Calculated properties

When a Cd_Zn center in GaInZnO4 [R3m] is calculated with DD-RSH-CAM (remark: this charge state isn't settled), the nearest-neighbor Cd-O distance (charge state +1) is 2.10 Å, the displacement of Cd from the lattice site in charge state +1 is 0.16 Å, the nearest-neighbor Cd-O distance (charge state 0) is 2.11 Å and the displacement of Cd from the lattice site in charge state 0 is 0.02 Å.